amorphous SiO₂ with 4.1 OH/nm², reaction Ru(tmm)(CO)3 → Ru(tmm)(CO)2* + CO (Ru(tmm)(CO)3 = tricarbonyl(trimethylenemethane)ruthenium) at a full inhibitor layer of benzotriazole (bound by benzotriazole + OH* → C6H4N3* + H2O; 2.1 per nm²), less one molecule per cell,, in-plane cell area 1.45 nm² | rev-vdW-DF2//r²SCAN+rVV10 (remark: not checked against measurements; a lower path may exist; from a constrained structure, not a true saddle; one patch of a glass that a learned potential made; the reference layer relaxed to a lower form; the slab has a lower form) | transition-state energy (relative to the separated reactants): 1.52 eV | activation barrier (from the adsorbed state): 2.19 eV | shift of the transition-state energy by the inhibitor (inhibited less uninhibited surface, each at its best site): 0.44 eV
cyclo-C(CH₂CH₃)CH(O)CHCHCHCH adsorbed on Ru(101̄5) | rev-vdW-DF2 (remark: this method missed its lab check) | formation energy (against CH4(g), H2O(g) and H2(g)): 5.47 eV
otherwise clean Si(001)-2×1, reaction I* + H* → HI(g) (recombinative desorption) at the two atoms of one dimer (Ge-I and Ge-H), 2.36 nm² cell | r²SCAN+rVV10 | zero-point correction to the activation barrier: -0.07 eV | zero-point correction to the reaction energy (to the separated products): -0.09 eV
In at the bcc Mo Σ5 (210)[001] symmetric tilt GB, replacing the most tightly squeezed molybdenum atom, one solute atom for every 0.89 nm² | r2SCAN meta-GGA (remark: this method missed its lab check) | segregation energy from a substitutional site in bulk Mo (negative if bound): -0.12 eV
monoclinic zirconia, Cl-F pair (Cl_{O}–Fᵢ), O site (3 × Zr, 2.05–2.16 Å), q = +2 | r2SCAN meta-GGA | Bader charge of Zr (one atom 2.1 Å from the defect's centre): 2.62 e | Bader charge of O (one atom 2.2 Å from the defect's centre): -1.16 e | Bader charge of Zr (one atom 2.3 Å from the defect's centre): 2.68 e | Bader charge of O (one atom 2.5 Å from the defect's centre): -1.00 e | Bader charge of O (one atom 2.6 Å from the defect's centre): -1.34 e | Bader charge of O (one atom 2.7 Å from the defect's centre): -1.30 e
gas-phase dissociation YMeCl2 → YCl2 + CH3 | r²SCAN-D4//ωB97X-D3(BJ) (remark: not checked against measurements) | bond dissociation energy at 0 K: 2.72 eV
amorphous-phase InGaZnO₄, In atom (bonded to 5 O at 2.06 to 2.22 Å), defect-free quenched configuration #2 | r²SCAN with semicore states (remark: such values missed their lab check, which had only other elements; a learned potential made the glass) | quadrupole coupling C_Q of ¹¹⁵In: -178 MHz
gaseous Zr(NH2)(NMe2)2⁻, singlet, anion of: amidobis(dimethylamido)zirconium | ωB97M-V//ωB97X-D3(BJ) | electronic energy of the triplet relative to the singlet: 0.52 eV
Cu2O(100) with 5.6 bridging OH per nm² (a model of copper's native oxide), dicarbonyl(cyclopentadienyl)(ethyl)ruthenium adsorbed, 1.43 nm² cell, gas at 10 Pa | transition-state theory on rev-vdW-DF2//r²SCAN+rVV10 (remark: not checked against measurements) | log10 of the equilibrium fractional coverage by the intact molecule, ignoring reactions (250 °C): -8.3
Langmuir–Hinshelwood step Ti(CH₃)Cl₃* + H* → TiCl₃* + CH₄* on the Al-terminated (110) face of γ-TiAl | harmonic transition-state theory on rev-vdW-DF2 (remark: this method missed its lab check on barriers; a much lower path may exist) | log10 of the forward rate constant in s⁻¹ (200 °C, per site at unit coverages): -2.0 | log10 of the forward rate constant in s⁻¹ (300 °C, per site at unit coverages): 0.7 | log10 of the forward rate constant in s⁻¹ (400 °C, per site at unit coverages): 2.6 | log10 of the backward rate constant in s⁻¹ (300 °C, per site at unit coverages): 0.3
(Sr, Sn)-codoped w-AlN with Sr on 8.33% and Sn on 8.33% of cation sites, relaxed lattice parameters and positions (zero stress), one Al₄₀Sr₄Sn₄N₄₈ SQS, no configurational averaging | DFT (PBEsol) (remark: not checked against measurements) | lattice constant a: 3.212 Å | lattice constant c: 5.137 Å
gaseous Pd(allyl)2, name: bis(allyl)palladium | ωB97M-V//ωB97X-D3(BJ) | change in the cation's energy on relaxing from the neutral's geometry: -0.32 eV
elementary step SiH₂I₂* → SiHI₂* + H* at the Co/Si-terminated (100) surface of CoSi | rev-vdW-DF2 (remark: it probably has a faster way to split; an earlier saddle may be higher) | Si-H distance in the transition state (breaking bond): 2.95 Å | magnitude of the transition state's imaginary frequency (rigid slab): 725 cm-1 | net Bader charge on the adsorbate in the transition state: -0.60 e | zero-point correction to the forward barrier: -0.04 eV
clean TiN(100), reaction [C6H6N]* + Ru(C6H6)(chd) → [C6H6N]Ru(C6H6)* + chd (Ru(C6H6)(chd) = (benzene)(1,3-cyclohexadiene)ruthenium) at a full inhibitor layer of aniline (bound by aniline → C6H6N* + ½ H2; 4.5 per nm²), A = 1.78 nm², P = 10 Pa | transition-state theory on optB88-vdW//r²SCAN+rVV10 (remark: not checked against measurements; from a constrained structure, not a true saddle; with estimated vibrations) | Arrhenius activation energy of the reaction from the adsorbed state (250 °C): 5.47 eV | log10 of the rate constant of the reaction from the adsorbed state in s⁻¹ (250 °C): -39.7 | log10 of the reaction probability per collision (250 °C): -51.9
gas-phase reaction e + HNCO → NCO + H⁺ + 2e, parent molecule: isocyanic acid | CCSD(T)//ωB97X-D3(BJ) | thermochemical threshold energy at 0 K: 18.32 eV
supported Co_3 cluster on a single layer of WS₂, adsorbed without reacting with the surface | r²SCAN+rVV10 (remark: this method missed its lab check; rests on an intact structure that is metastable against reacting with the surface) | energy of the heaped or upright form less the flat-lying form: 0.08 eV